Simulation summary

crystal; space group; functional; result
Dy4B6O15; #15; r2SCAN; "mean Bader charge (Dy) 2.26 e; mean Bader charge (B) 2.43 e; mean Bader charge (O) -1.58 e"
Pd6Pt3Al; #11; r2SCAN; "mean Bader charge (Pd) -0.25 e; mean Bader charge (Pt) -0.17 e; mean Bader charge (Al) 1.99 e"
La2PdZn3Ge4; #115; r2SCAN; "mean Bader charge (La) 1.53 e; mean Bader charge (Pd) -0.71 e; mean Bader charge (Zn) 0.04 e; mean Bader charge (Ge) -0.62 e"
Co2Ni5Cu; Immm; r2SCAN; "mean Bader charge (Co) 0.14 e; mean Bader charge (Ni) -0.06 e; mean Bader charge (Cu) 0.00 e"
Mg8Au6Al; R-3; r2SCAN; "mean Bader charge (Mg) 1.56 e; mean Bader charge (Au) -2.35 e; mean Bader charge (Al) 1.63 e"
YAu2Al3; P6/mmm; r2SCAN; "mean Bader charge (Y) 1.74 e; mean Bader charge (Au) -2.58 e; mean Bader charge (Al) 1.14 e"
PuSe2I2; #2; r2SCAN+rVV10; "mean Bader charge (Pu) 1.77 e; mean Bader charge (Se) -0.37 e; mean Bader charge (I) -0.52 e"
Y4CuGa; #15; r2SCAN; "mean Bader charge (Y) 1.15 e; mean Bader charge (Cu) -2.07 e; mean Bader charge (Ga) -2.51 e"
CsIOF4; #62; r2SCAN; "mean Bader charge (Cs) 0.95 e; mean Bader charge (I) 2.97 e; mean Bader charge (O) -1.09 e; mean Bader charge (F) -0.71 e"
Y4MgZn3; #47; r2SCAN; "mean Bader charge (Y) 1.37 e; mean Bader charge (Mg) -0.26 e; mean Bader charge (Zn) -1.74 e"
Hf3AlN; #63; r2SCAN; "mean Bader charge (Hf) 1.14 e; mean Bader charge (Al) -1.42 e; mean Bader charge (N) -2.00 e"
Ti5Ru4Ir; #123; r2SCAN; "mean Bader charge (Ti) 1.47 e; mean Bader charge (Ru) -1.43 e; mean Bader charge (Ir) -1.63 e"
BaZnSiO4; Cm; r2SCAN; "mean Bader charge (Ba) 1.65 e; mean Bader charge (Zn) 1.31 e; mean Bader charge (Si) 3.31 e; mean Bader charge (O) -1.57 e"
W2RuB2; P4/mnc; r2SCAN; "mean Bader charge (W) 1.02 e; mean Bader charge (Ru) -0.41 e; mean Bader charge (B) -0.81 e"
TiNb2Sn; P4/mmm; r2SCAN; "mean Bader charge (Ti) 1.01 e; mean Bader charge (Nb) 0.09 e; mean Bader charge (Sn) -1.18 e"
YMn2AsN; #63; r2SCAN; "mean Bader charge (Y) 1.86 e; mean Bader charge (Mn) 0.68 e; mean Bader charge (As) -1.44 e; mean Bader charge (N) -1.78 e"
Tl2CeAcS4; P2/m; r2SCAN+rVV10; "mean Bader charge (Tl) 0.59 e; mean Bader charge (Ce) 1.88 e; mean Bader charge (Ac) 2.05 e; mean Bader charge (S) -1.28 e"
Y2CuZn2; Immm; r2SCAN; "mean Bader charge (Y) 1.48 e; mean Bader charge (Cu) -1.01 e; mean Bader charge (Zn) -0.98 e"
Rb2LiCrO4; #70; r2SCAN+U; "mean Bader charge (Rb) 0.88 e; mean Bader charge (Li) 0.87 e; mean Bader charge (Cr) 2.02 e; mean Bader charge (O) -1.16 e"
VRh2Cu; #59; r2SCAN; "mean Bader charge (V) 1.27 e; mean Bader charge (Rh) -0.64 e; mean Bader charge (Cu) 0.01 e"
Sr3FeN3; #63; r2SCAN; "mean Bader charge (Sr) 1.41 e; mean Bader charge (Fe) 0.81 e; mean Bader charge (N) -1.68 e"
TbNi2Ge2; #139; r2SCAN; "mean Bader charge (Tb) 1.64 e; mean Bader charge (Ni) -0.35 e; mean Bader charge (Ge) -0.47 e"
TmPtSn; #189; r2SCAN; "mean Bader charge (Tm) 1.69 e; mean Bader charge (Pt) -1.78 e; mean Bader charge (Sn) 0.09 e"
YCoGa3; #221; r2SCAN; "mean Bader charge (Y) 1.55 e; mean Bader charge (Co) -0.43 e; mean Bader charge (Ga) -0.37 e"